With HSE06, we obtain for monoclinic AgGaSeS (Cc) a magnetic moment of 0.00 μ_B/atom.
With r2SCAN+U+rVV10, we obtain for tetragonal CrGeSbO$_{6}$ (P4$_{2}$nm) a maximum local magnetic moment of 2.42 Bohr magnetons, a net magnetization of 0.00 T and a ferromagnetic stabilization energy relative to the lowest competing magnetic order of -2 meV per magnetic atom.
Calculations on triclinic P$_{4}$O$_{7}$S (P$\bar{1}$) with r²SCAN yield a bulk modulus K of 6 GPa.
With r²SCAN, we obtain for TiTa2N (P4/nmm) a theoretical density of 12.45 g/cm^3, a formation energy with respect to competing phases of 106 meV/atom, a cohesive energy (E$_{coh}$) of 7.22 eV/atom and a N(E$_{F}$) of 0.52 per eV per atom.
Calculations on the (100) face of orthorhombic Bi$_{5}$Ta$_{3}$O$_{15}$ (Pnc2) with band alignment in G0W0 (on r2SCAN's bands) (remark: a learned potential puts a cut that couldn't be used 0.24 J/m² lower; the crystal distorts in a learned potential) yield a G0W0 ionization potential of the most stable surface of 4.68 eV and an electron affinity χ at the G_0W_0 level of 1.54 eV.
Calculations on monazite-type lanthanum orthoarsenate (P2$_{1}$/c) with HSE06 yield a magnetic moment of 0.00 μ_B/atom.
Calculations on Rb3Cu8Se6 (C2/m) with r2SCAN+rVV10 yield a magnetic moment of 0.00 μ_B/atom.
Experiment gives Bi4Ti3O12 (phase not stated) a band gap of 2.9 eV (photocatalyst sample). Calculations on monoclinic BIT (Cc) with HSE06 yield a calculated min. direct gap of 3.92 eV and a calculated band-gap energy (incl. SOC) of 3.31 eV.
Calculations on the (210) face of orthorhombic ordered ZnTe$_{0.5}$S$_{0.5}$ (Pna2$_{1}$) with r2SCAN+rVV10 yield a surface energy γ of 0.47 J m-2.
Calculations on monoclinic vanadyl arsenate (P2$_{1}$/c) with an optimally tuned hybrid (PBE-based) yield an optimally tuned α$_{SR}$ of 25.6 % and a mean-square spread of the Wannier orbital chosen for optimal tuning of 1.72 Å².
With r²SCAN, we obtain for the (103) face of tetragonal Y$_{3}$PtAg$_{2}$ (P4/mmm) a surface energy γ of 1.05 J m-2.
Calculations on monoclinic Ca$_{7}$Ag$_{16}$BSe$_{16}$ (Cm) with r2SCANh yield a magnetic moment of 0.00 μ_B/atom.
Calculations on the (110) face of tetragonal CeThCN (P4/mmm) with the study of adsorption in HSE06 (starting from r2SCAN's structures) yield an E$_{ad}$ of O using HSE06 of -1.291 eV.
Calculations on the (301) face of tetragonal Cu$_{8}$Al (I4/mmm) with BEEF-vdW, on RPBE's structures yield a ΔE$_{ads}$ of S* (DFT, BEEF-vdW) of -1.31 eV.
Calculations on the (110) surface of wurtzite-derived Mg2SbN3 (Cmc21) with r2SCAN+rVV10 yield a surface energy γ of 1.93 J m-2.
With r2SCAN+D4, we obtain for orthorhombic Si$_{2}$Se (Cmcm) an exfoliation energy of 15.11 meV/Å².
Calculations on triclinic Na$_{15}$Ba$_{12}$HfAs$_{16}$ (P1) with r2SCAN+rVV10 yield a bulk modulus K of 33 GPa.
With r2SCAN+rVV10, we obtain for the (010) face of orthorhombic Ni$_{2}$Ir (Immm) an electron work function of 4.69 eV.
With HSE06, we obtain for MgS (F-43m) a calculated energy band gap of 4.55 eV.
Calculations on the (10$\bar{1}$0) face of rhombohedral Pd$_{6}$Al (R$\bar{3}$m) with r²SCAN yield an electron work function of 4.91 eV.
With r²SCAN, we obtain for the (110) surface of Mg2PdAg (P4/mmm) a surface energy γ of 1.07 J m-2.
Calculations on trigonal Ta$_{2}$NbS$_{6}$ (P$\bar{3}$1m) with vdW-DF-cx yield a calculated energy band gap of 0.00 eV.
With r²SCAN, we obtain for tetragonal Au$_{2}$ZnAl (P4mm) a volume of 16.4 A^3/atom.
Calculations on orthorhombic MgAuZn (Pnma) with a learned potential, on slabs that it relaxed and DFT didn't yield an area-weighted surface energy of the Wulff shape (MLIP-relaxed slabs, no DFT relaxation) of 1.13 J m-2, a relative area of the predominant {hkl} family on the equilibrium crystal shape (ECS), from MLIP-optimized slabs without DFT reoptimization of 22 %, an equilibrium morphology flatness from MLFF-optimised slabs without DFT re-optimisation of 1.131, an equilibrium crystal shape (ECS) elongation from MLFF-relaxed slabs without DFT relaxation of 1.02 and a Wulff shape sphericity (MLIP-relaxed slabs, no DFT relaxation) of 0.97.